Simulation summary

RPBE ΔSCF on r2SCAN+rVV10 geometries run on bare θ-TaN(0001), ending in Ta, C atom (in C6MoO6; bonded to O and Mo; one of 2 alike) of reacted Mo(CO)6 (split into C5MoO5 (on Ta) and CO (on Ta)), coverage 1.12 per nm² (remark: its lab check passed, but had no case like this; the surface is metastable, as it has a lower form; other products may be lower) finished: BE(C 1s) relative to the Fermi edge with single-line experimental calibration = 285.47 eV
HSE06 ΔSCF on r2SCAN+rVV10 geometries run on am-InGaZnO4 with a surface OH concentration of 6.9 per nm², C atom (in C8H23N2Si; bonded to 3 H and C; one of 4 alike) of reacted SiH2(NEt2)2 (turned into C8H23N2Si (with H from the slab, on Ga and O)), coverage = 0.43/nm2 (remark: its lab check passed, but had no case like this; one small patch, and a learned potential made the glass; the surface is metastable, as it has a lower form; other products may be lower) finished: binding energy E_b of the carbon 1s level with respect to the vacuum level of the surface without adsorbates (calibrated to one measured line) = 289.89 eV